First-principles data

Formula	Symmetry	Functional	Electron density-of-states effective mass [m_e]	Electron effective mass in the lightest direction [m_e]	Maximum directional electron effective mass [m_e]	Interband spacing to the next-higher band at the electron band edge [eV]	Hole density-of-states effective mass [m_e]	Smallest principal effective mass of holes [m_e]
Cr2Se2S	C2/m	DFT (r2SCAN)	2.79	0.21	21.04	0.48	0.80	0.30